DFT results

| Compound | Space group | Case | Functional | Remark | Result | experimental value |
|---|---|---|---|---|---|---|
| As3 La8 N1 P3 | R-3m, rhombohedral | neutral La-site vacancy (6-fold site), 30-atom cell, from the pure elements | BLYP | doubtful: it includes the strain energy of another functional's geometry | defect formation energy 4.68 eV | - |
| La1 S1 Se1 Tl1 (11-20) | R3m, rhombohedral | 4.3 Å film | HSE | - | surface formation energy 0.43 J/m² | - |
| Ag2CuAl | P4mm | (110) surface, 6.4 Å film | GGA-PBEsol | - | average DOS within approximately ±0.2 eV of the Fermi level 0.364 states/eV per atom | - |
| rock salt BaPo | - | Rb-on-Ba substitution, 1 in 16 | PET-MAD-S 1.6 (machine-learned potential) | - | substitution energy 2.06 eV | - |
| S3 Se1 Sn1 W1 | Pmm2, orthorhombic | Ga-on-Sn substitution (next to 6 S), 25% Ga | rVV10 | - | average DOS within approximately ±0.4 eV of the Fermi level 0.381 states/eV per atom | - |
| Ti12CuNi3 | I4/mmm | - | EAM (force field) | - | Debye temperature Θ_D from the average sound velocity 344.3 K | - |
| Al5 Ni2 Zr1 (100) | I4/mmm, tetragonal | 6.0 Å film | EAM (force field) | - | surface formation energy 1.14 J/m² | - |
| I7 Nb3 Te1 | P3m1, trigonal | nanosheet, 2 layers | r²SCAN+D3(BJ) | - | cleavage energy 0.33 J/m² | - |
| Ba3SrNb2O9 | P-3m1 | Cr substituting for Nb, 1 in 4 | GW (G0W0 from r²SCAN) | - | computed width of the largest electronic gap close to E_F 1.653 eV; computed occupied-unoccupied gap 1.653 eV | - |
| F1 K1 O6 Te3 | R-3, rhombohedral | Ba-on-K substitution, 1 in 4 | PET-OMat-S+D3(BJ) (machine-learned potential) | - | substitution energy -2.37 eV | - |
| Mo1 Ti2 Zn2 Zr1 | Cmmm, orthorhombic | - | r²SCAN | - | bulk modulus K 127 GPa | - |
| C49 TiSi2 | Cmcm | (110) surface, 13.6 Å film | r²SCAN | - | work function Φ 3.37 eV | TiSi2 (Fddd): work function 4 eV |
| CuBiHfS4 | Imma | neutral S interstitial, 28-atom cell | DD-RSH-CAM | - | computed width of the largest electronic gap close to E_F 1.330 eV; computed occupied-unoccupied gap 1.330 eV | - |
| Ge1 Os1 Sc1 | P-62m, hexagonal | Si-on-Ge substitution (next to 6 Os and 3 Sc), 1 in 9 | r²SCAN | - | average DOS within approximately ±0.4 eV of the Fermi level 0.242 states/eV per atom | - |
| Sb1 Sc4 Te3 | Cmmm, orthorhombic | As-on-Sb substitution, 1 in 4 | HSE | - | average DOS within approximately ±0.4 eV of the Fermi level 0.496 states/eV per atom | - |
| Ti2IrPtCu2Al2 | P-4m2 | Si substituting for Al, 1 in 8 | r²SCAN+rVV10 | - | average DOS within approximately ±0.4 eV of the Fermi level 0.464 states/eV per atom | - |
| Si4 Sn3 | C2/m, monoclinic | neutral Sn antisite on the Si site (site 4 of 4), 42-atom cell | HISS | - | average DOS within approximately ±0.4 eV of the Fermi level 0.004 states/eV per atom | - |
| Ca1 N1 Ni1 P1 | - | film, in (100) orientation,, about 7 Å thick (on the ordered crystal's own axes), with Pb for the outermost Ca | SCAN+rVV10 | - | computed bandgap 0.00 eV | - |
| Al2 As6 Ga1 In3 | Cm, monoclinic | - | r²SCAN | - | mean atomic volume 25.5 Å^3/atom | - |
| RuB | P-6m2 | Mg substituting for Ru, 1 in 18 | MS-PBEl | - | average DOS within approximately ±0.4 eV of the Fermi level 0.285 states/eV per atom | - |
| beta′-TiCu4 | - | Mg-on-Ti substitution, 1 in 6 | r²SCAN+SOC | doubtful: it includes the strain energy of another functional's geometry | substitution energy 0.03 eV | - |
| Al6 Mn1 Si2 | P-62m, hexagonal | - | GGA-PBEsol | - | average DOS within approximately ±0.2 eV of the Fermi level 0.334 states/eV per atom; G_VRH 59.11 GPa; Young's modulus E in the Hill approximation 149.0 GPa; elastic constant C11 200.0 GPa; elastic constant C12 63.97 GPa; elastic constant C13 72.79 GPa | - |
| As1 Ga6 P5 | C2, monoclinic | - | r²SCAN+D3(BJ)-ATM | - | computed bandgap 1.75 eV | - |
| TiCrC | P-62m | - | r²SCAN | - | average DOS within approximately ±0.4 eV of the Fermi level 0.362 states/eV per atom; near-E_F spin polarization -52.29 %; max. atomic spin moment m_s 1.529 Bohr magnetons | - |
| Ir2 V1 (001) | I41/amd, tetragonal | 11.5 Å film | r²SCAN+D3(BJ)-ATM | - | surface formation energy 3.74 J/m² | - |
| Ga2 Te5 | C2/m, monoclinic | - | r²SCAN+D3(BJ) | - | bulk modulus K 22 GPa | - |
| CuCdAlS3 | Cm | (010) surface, 5.7 Å film | r²SCAN | - | computed bandgap 1.31 eV | - |
| Au3 In2 Pd2 | C2/m, monoclinic | - | GGA-PBEsol | - | mean atomic volume 17.3 Å^3/atom | - |
| LaPtGa3 | I4mm | - | r²SCAN | - | mean atomic volume 20.1 Å^3/atom | - |
| Ca1 Mg3 | P63/mmc, hexagonal | - | MEAM (force field) | - | mean atomic volume 26.4 Å^3/atom | - |
| Fe2Co2Ni | R3m | - | GGA-PBEsol | - | elastic constant C13 115.7 GPa; elastic constant C33 405.8 GPa; elastic constant C44 62.95 GPa; max. atomic spin moment m_s 2.430 Bohr magnetons; Poisson's ratio from the Hill-averaged bulk and shear moduli 0.340; longitudinal acoustic velocity (polycrystalline average) 5.718 km s⁻¹ | - |
| ordered AlP0.125As0.375Sb0.5 | R3m, rhombohedral | Sn-on-Sb substitution (site 1 of 4), 8.33% Sn | GGA-PBEsol | doubtful | total spin moment m_s of the cell 0.137 Bohr magnetons; max. atomic spin moment m_s 0.021 Bohr magnetons | - |